Calculated properties

NiAl (nickel monoaluminide) (Pm-3m), freestanding 3 nm thick membrane with (100) surface orientation, made, atomic layers: 21, termination: Al on both faces / RPBE on rescaled r²SCAN geometries / N(E_F): 0.499 states/(eV atom)
gas-phase ion-pair dissociation e⁻ + RuO2H → Ru(O)H⁺ + O⁻ + e⁻ / CCSD(T)//ωB97X-D3(BJ) (remark: not checked against measurements; some of this molecule's thresholds have a large triples correction; a ground state's spin is unsure) / E_th (thermochemical, 0 K): 13.04 eV
gas-phase reaction ZrCl3(O2CH) → ZrCl3 + O2CH / PBE0-D3(BJ) / shortest Zr-O distance to the leaving group in the reactant geometry: 2.172 Å / max. Zr-O bond length, leaving ligand in reactant: 2.229 Å / Wiberg-Mayer bond order to the leaving group (total): 0.85 / net Bader charge on the leaving group in the reactant: -0.68 e / ΔE_elec for dissociation into unrelaxed fragments: 550 kJ/mol
gas-phase ion-pair dissociation e⁻ + ScCl2(SH) → ScCl(SH)⁺ + Cl⁻ + e⁻ / B2GP-PLYP-D3(BJ)//ωB97X-D3(BJ) (remark: not checked against measurements) / E_th (thermochemical, 0 K): 8.60 eV
amorphous HfO2 surface at a coverage of 6.7 F atoms per nm², surface F atom (bonded to Hf; level with the surface's top heavy atom) / r²SCAN on r²SCAN+rVV10 geometries (remark: one small patch, and a learned potential made the glass; the surface is metastable, as it has a lower form) / ground-state Bader charge of F: -0.67 e / Bader atomic charge q(F) in the core-hole final state, hole charge counted: 0.06 e
Ge(100)-(2×1):H with one H per dimer atom, reaction SnCl4 → SnCl3* + Cl*, at a gas pressure of 10 Pa, in a 1.28 nm² simulation cell / transition-state theory on rev-vdW-DF2//r²SCAN+rVV10 (remark: this method missed its lab check on sticking probabilities; a lower path may exist; with estimated vibrations) / common logarithm of the net per-site reaction rate in s⁻¹ at 150 °C, competition from other reactions ignored: -11.1 / common logarithm of the net per-site reaction rate in s⁻¹ at 250 °C, competition from other reactions ignored: -9.0 / common logarithm of the net per-site reaction rate in s⁻¹ at 350 °C, competition from other reactions ignored: -7.6 / common logarithm of the net per-site reaction rate in s⁻¹ at 450 °C, competition from other reactions ignored: -7.7
a-InGaZnO4 (cooling rate 3 K/ps), O atom (bonded to 2 In, 1 Ga and 1 Zn; to 1 In, 1 Ga and 1 Zn without the defect; 2.49 Å from the defect) at interstitial H (charge -1; as H on metal; nearest metals Ga at 1.6 Å, Zn at 2.0 Å, Zn at 2.4 Å, Ga at 3.1 Å and Zn at 3.1 Å) / LAK on r²SCAN geometries (remark: such values missed their lab check; a learned potential made the glass; usually not the lowest form at this charge) / ¹⁷O quadrupole coupling constant (C_Q): 1.61 MHz
gas-phase reaction InF3(OMe2) → InF3 + Me2O / ωB97M(2)//PBE0-D3(BJ) (remark: this method missed its lab check) / BDE at 298 K: 115.7 kJ/mol
gas-phase reaction Zr(NMe2)3(OtBu) → Zr(NMe2)2(OtBu) + NMe2 / a collision-limit estimate on ωB97M-V//PBE0-D3(BJ) (remark: not checked against measurements) / upper limit of log10 k∞ (k∞ in s⁻¹) at 200 °C: -20.4 / upper limit of log10 k∞ (k∞ in s⁻¹) at 300 °C: -13.3 / upper limit of log10 k∞ (k∞ in s⁻¹) at 400 °C: -8.4
hexagonal lanthanum(III) oxide, substitutional Mn impurity at the La site, most favourable atomic arrangement for each defect charge / r2SCAN meta-GGA (remark: not checked against measurements) / relaxation volume in charge state -1 with the Fermi level at the valence band maximum: -2.9 Å³ / relaxation volume in charge state -1 with the Fermi level at the conduction band minimum: -3.2 Å³
an isolated pair of neutral O and Pt atoms, lowest electronic state found, classical scattering by the repulsive part of the potential, Pt striking O at rest, by laboratory energy / scalar-relativistic r²SCAN (remark: not checked against measurements) / nuclear stopping cross section at 1319 eV: 527 eV Å² / nuclear stopping cross section at 3958 eV: 993 eV Å² / nuclear stopping cross section at 13194 eV: 1770 eV Å² / nuclear stopping cross section at 39581 eV: 2590 eV Å²
polar orthorhombic (Pca21) HfO2 with Gd on 6.25% of the cation sites and Ta on 6.25% of the cation sites, stress-free, one quasi-random Hf28Gd2Ta2O64 cell / r²SCAN+rVV10 (remark: not checked against measurements) / unit-cell parameter a: 5.244 Å / unit-cell parameter b: 5.037 Å / unit-cell parameter c: 5.060 Å
bare TiN(100), Si atom (bonded to N and 3 C) of intact adsorbed trimethyl(pyrrolidino)silane, coverage 0.86 per nm² / PBEsol ΔSCF on r²SCAN+rVV10 geometries (remark: not checked against measurements; the hole is probably overscreened in this small cell) / core-level Si 2p3/2 binding-energy shift (relative to Si bonded to N and 3 C in gaseous SiMe3(NC4H8), after adding the adsorbate-free surface's work function): -0.52 eV
polar orthorhombic Hf0.5Zr0.5O2 (space group Pca2_1) with 12.5% of the cations replaced by La and 6.25% of the anions replaced by F, zero stress, single Hf14Zr14La4O60F4 SQS, homogeneous polarization switching via Pbcm, O ions crossing the cation planes / DFT (PBEsol) (remark: not checked against measurements) / transition-state energy for polarization switching, relative to the initial polar state: 147.6 meV per formula unit / energy offset of the reversed-polarization state from the starting state, without dopant migration: 17.6 meV per formula unit / c-axis spontaneous polarization, half the polarization change on switching: 67.7 μC cm⁻²
Al-doped Σ17(410)[001] symmetric tilt grain boundary in fcc Cu, solute at the Cu site with the most free volume, 1 atom per 0.79 nm² / r2SCAN meta-GGA (remark: this method missed its lab check) / segregation energy ΔE_seg from a bulk Cu substitutional site (negative if bound): -0.16 eV
ordered Hf0.5Zr0.5O2 (Pc), substitutional Zn impurity at the Hf site, polar orthorhombic phase, Hf and Zr in alternate (001) planes, charge -2, atom: O with 2 Zr at 2.07 to 2.20 Å, 1 Hf at 2.13 Å and 1 Zn at 2.42 Å, 2.4 Å from the defect / r2SCAN meta-GGA / ground-state Bader charge of O: -1.33 e / O Bader charge variation ΔQ with respect to the perfect lattice: 0.02 e